First-principles data

pristine TiN(100) against an amorphous SiO$_2$ surface carrying 4.1 OH groups per nm², initial uptake of bis(ethylbenzene)molybdenum after the inhibitor ethanol (100 Pa; a full layer wherever it stays), precursor pressure of 10 Pa / transition-state theory on optB88-vdW//r2SCAN+rVV10 (no better than guessing on published processes) (remark: r2SCAN+rVV10 missed its lab check on sticking probabilities; first steps on ideal surfaces, not a film's selectivity; one patch of a glass that a learned potential made; the limits are for a further step that takes 1 s or no time; the slab has a lower form; this approach missed its lab check on selectivity; uptake on SiO2 is rough; uptake on TiN(100) is rough) / lower bound on log₁₀(r_TiN(100)/r_SiO$_2$) at 150 °C -26.1 / lower bound on log₁₀(r_TiN(100)/r_SiO$_2$) at 250 °C -20.0 / lower bound on log₁₀(r_TiN(100)/r_SiO$_2$) at 350 °C -16.7 / upper limit of the common logarithm of the ratio of the uptake rate on the (100) surface of TiN to that on SiO$_2$ at 150 °C -22.9 / upper limit of the common logarithm of the ratio of the uptake rate on the (100) surface of TiN to that on SiO$_2$ at 250 °C -15.7 / upper limit of the common logarithm of the ratio of the uptake rate on the (100) surface of TiN to that on SiO$_2$ at 350 °C -10.8
H atom loss from gaseous SiHF to form SiF / CCSD(T)//ωB97X-D3(BJ) (remark: not checked against measurements) / D_0 3.16 eV
non-crystalline InGaZnO$_4$ formed by cooling at 3 kelvin per picosecond, Zn atom (bonded to 4 O; 3.99 Å from the defect) at interstitial H (charge -1; as a hydroxyl; nearest metals Zn at 2.3 Å, Zn at 2.5 Å, In at 2.6 Å, In at 2.6 Å and Ga at 3.0 Å) / DFT-r2SCAN (remark: such values missed their lab check; a learned potential made the glass; it may ionize in a larger cell; metals trap two of the electrons, and in HSE06 such forms are almost never as stable as charge +1) / nuclear quadrupole coupling constant C_Q of ⁶⁷Zn -24.3 MHz / electric-field-gradient (EFG) asymmetry η 0.67
amorphous In-Ga-O with In:Ga = 1:1, In atom (bonded to 6 O; 3.87 Å from the defect) at an O vacancy (charge +2; the missing O was bonded to 2 In and 1 Ga; nearest metals Ga at 2.5 Å, In at 2.5 Å, In at 2.6 Å, Ga at 2.7 Å and In at 3.4 Å) / DFT-r2SCAN (remark: such values missed their lab check, which had only other elements; a learned potential made the glass) / quadrupole coupling constant C_Q of ¹¹⁵In 94 MHz / electric-field-gradient (EFG) asymmetry η 0.55
Si(111), with one H on each top Si atom, ordered monolayer of the alkene C20H40 (Si-H* + R-CH=CH2 → Si-CH2CH2R*, R = octadecyl), 3.91 molecules per nm², 2 per cell / rev-vdW-DF2 / n(gauche) for the tail bonds 0 per cell / mean count of surface attachment bonds 1 per molecule / mean bond length between adsorbate C and surface Si 1.92 angstrom
OH-terminated α-Al$_2$O$_3$(0001) with a bridging-OH coverage of 15.3 per nm², reaction O-H* + Hf(OtBu)4 → O-Hf(OtBu)3* + tBuOH (first ligand exchange), 1.37 nm² simulation cell / r2SCAN+rVV10 / r(Hf-O), bond formed, in the product geometry 2.03 angstrom
MgCp2 adsorbed on TiN(111), with a full layer of O in the places of the next N, non-dissociative adsorption, θ = 1.08 nm⁻² / r2SCAN+rVV10 (remark: an idealized termination) / shortest non-bonded adsorbate C to surface Ti distance 3.66 angstrom
3C-SiC crystal (F-43m) with 3.0×10²¹ bismuth atoms per cubic centimeter incorporated on 6.25% of its silicon sites, neutral dopants in a periodic supercell, undoped r2SCAN lattice parameters, without SOC / DFT-r2SCAN (remark: not checked against measurements) / electron Fermi energy (E$_F$ − E$_c$) from the unperturbed host band structure at the same carrier concentration 0.960 eV / N(E$_F$) of the undoped host with rigid bands filled to the same electron concentration 5.6e+21 per eV per cm³
O vacancy that has trapped two H in amorphous In–Ga–Zn oxide of composition In:Ga:Zn = 4:2:3, averaged over sites / DFT-r2SCAN (remark: a learned potential made the glass; not checked against measurements; in r2SCAN it would probably ionise first at some sites) / lowest saddle-point energy relative to the initial site for one H hop between metals, q = 0 0.63 eV
isolated neutral Si–Fe diatomic system, zero of energy at infinitely separated atoms, lowest electronic state obtained / scalar-relativistic MP2 (remark: not checked against measurements) / E$_{int}$ at R = 0.5 Å 736.7 eV / E$_{int}$ at R = 0.6 Å 426.9 eV / E$_{int}$ at R = 0.7 Å 259.9 eV / E$_{int}$ at R = 0.8 Å 154.7 eV / E$_{int}$ at R = 0.9 Å 90.55 eV / E$_{int}$ at R = 1 Å 53.08 eV
a free-standing (101) film of 5 cation layers cut from tetragonal (P42/nmc) Hf0.5Zr0.5O2, indexed on a 3.6 × 3.6 × 5.2 Å cell, Hf and Zr in alternate planes, with 1 NH3 taken up on each face per 45 Å² cell / r2SCAN+rVV10 (remark: not checked against measurements; it may have no barrier to the lower form; sensitive to the arrangement of H; only metastable) / mean cation–O bond length for 4-coordinate O on the lower-vacuum-level side 2.22 angstrom / mean Bader (AIM) charge per O atom bonded to 4 cations at the face whose vacuum level lies lower -1.34 e
isolated neutral Rb–Zr diatomic system, zero of energy at infinitely separated atoms, lowest electronic state obtained / scalar-relativistic CCSD(T) (remark: not checked against measurements) / E$_{int}$ at R = 1.5 Å 31.14 eV / E$_{int}$ at R = 1.6 Å 21.72 eV / E$_{int}$ at R = 1.8 Å 10.43 eV / E$_{int}$ at R = 2 Å 4.946 eV / E$_{int}$ at R = 2.2 Å 2.317 eV / E$_{int}$ at R = 2.4 Å 1.073 eV
amorphous SiO$_2$ with a methylated surface, used as a model of SiOCH, having 2.8 Si-CH$_3$ and 1.4 OH per square nanometer, reaction HCOOH → O2CH* + H* (by O-H scission, opening one of the surface's Si-O bonds), 1.45 nm² surface unit cell, gas-phase pressure of 10 Pa / transition-state theory on ωB97M-V//r2SCAN+rVV10 (remark: r2SCAN+rVV10 missed its lab check on sticking probabilities; one patch of a glass that a learned potential made; the slab may have a lower form; with estimated vibrations) / log10(k/s⁻¹) from the adsorbed state at 250 °C -4.6
AlMe2Cl adsorbed on amorphous HfO2 with 6.7 F per nm², non-dissociative adsorption, θ = 0.84 nm⁻² / r2SCAN+rVV10 (remark: one small patch, and a learned potential made the glass; the surface is metastable, as it has a lower form) / net QTAIM charge of the adsorbate 0.10 e / adsorbate-induced shift of the vacuum level 0.22 eV
F penetration into Al$_3$Sc(111) (Al/Sc termination), 1.1 F atoms/nm², from the lowest-energy site within 2.15 Å below the surface to the lowest-energy site at a depth of 2.15–4.3 Å / r2SCAN+rVV10 on rescaled rev-vdW-DF2 geometries (remark: not checked against measurements) / zero-point-exclusive overall barrier height 0.38 eV
isolated neutral As–Pd diatomic system, zero of energy at infinitely separated atoms, lowest electronic state obtained / scalar-relativistic r2SCAN (remark: not checked against measurements) / E$_{int}$ at R = 0.3 Å 9387.2 eV / E$_{int}$ at R = 0.35 Å 6269.9 eV / E$_{int}$ at R = 0.4 Å 4394.8 eV / E$_{int}$ at R = 0.45 Å 3162.9 eV / E$_{int}$ at R = 0.5 Å 2249.2 eV / E$_{int}$ at R = 0.6 Å 1205.7 eV
C6* (chain) → 2 CCC* on Ir(111), chain-C6: a chain of bare carbon atoms / r2SCAN+rVV10//rev-vdW-DF2 (remark: the same calculation in rev-vdW-DF2 missed its lab check) / intrinsic activation energy of the surface step, from the adsorbed reactant 2.04 eV
Mg at the Σ9 symmetric tilt GB in fcc Cu with boundary plane (221) and tilt axis [1$\bar{1}$0], solute in place of Cu, solute density per area 5.21 nm⁻² / r2SCAN + Landauer transport (remark: this method missed its lab check on pure metals' clean boundaries; the solute changed the boundary's structure; may not be converged) / ΔRA relative to the clean boundary -0.079 fΩ m² / ASR (area-specific resistance) 0.171 fΩ m² / mean electron reflection probability 16.3 % / G/A (Landauer) 0.9538 ×10¹⁵ S/m²
Ti vacancy in a stack of orthorhombic Hf0.5Zr0.5O2 between TiN(111) electrodes with 5.6 more O per nm², at interface 1, in the electrode monolayer next to the oxide, with 3 N–defect and 3 O–defect bonds, 6.3×10¹³ cm⁻² / DFT-HSE06 (remark: one site in one model; run without spin; only its sign was checked against measurements) / change in the barrier to electrons at the gate electrode (positive when the effective work function goes up) 0.15 eV
Br/Au(100) with 11.9 Br atoms nm⁻² adsorbed on the originally clean surface, reaction 1/2 Br2(g) → Br(surface), in-plane supercell area: 1.34 nm2 / r2SCAN+rVV10 (remark: this method missed its lab check; a rebuilt layer, which a real surface needn't reach) / mean energy of reaction for building up this coverage from zero -0.91 eV / ΔE$_r$ averaged over the coverage interval starting at 8.9 nm⁻² and ending at this coverage -0.29 eV
the reaction CH3C* → CH3* + C* on Si-terminated hexagonal MoSi2(10-11) / RPBE//rev-vdW-DF2 / intrinsic activation energy of the surface step, from the adsorbed reactant 1.99 eV
gadolinium-doped HfO$_2$ in the polar Pca2_1 phase, Gd on 12.5% of cation sites with compensating V_O on 3.12% of O sites, (001) film, -2% biaxial strain, Hf$_{28}$Gd$_4$O$_{62}$ SQS cell, single domain, axis 1 = long axis, axis 3 ∥ P (fluorite reference) / DFT (LDA) (remark: not checked against measurements) / e31 0.18 C m⁻² / e32 -1.29 C m⁻² / e15 0.38 C m⁻² / e24 0.94 C m⁻²
decomposition of adsorbed cyclo[C(CH$_2$CH$_3$)(SiI$_3$)CHCHCHCH] to surface-bound ethylcyclopentadienyl and SiI$_3$ on the ruthenium/silicon-terminated (110) face of CsCl-structured RuSi / r2SCAN+rVV10//rev-vdW-DF2 (remark: not checked against measurements) / ΔE of reaction with adsorbates at infinite separation -2.02 eV
glassy ZrO$_2$, one Kr atom / transition-state theory on PBE0-D3(BJ) on r2SCAN+rVV10 geometries (remark: not checked against measurements; a learned potential made the glass; may be too low, as a cell with no path isn't counted; uncertain by an order of magnitude or more; a real film may be far more permeable; in some cells a lower path may be missing, or one of the path's saddles is unconfirmed, so the barrier may be too low) / log10 P (P in mol m⁻¹ s⁻¹ Pa⁻¹, dilute gas, 25 °C, median of 4 cells) -115.4 / log10 P (P in mol m⁻¹ s⁻¹ Pa⁻¹, dilute gas, 200 °C, median of 4 cells) -78.2 / log10 P (P in mol m⁻¹ s⁻¹ Pa⁻¹, dilute gas, 400 °C, median of 4 cells) -59.3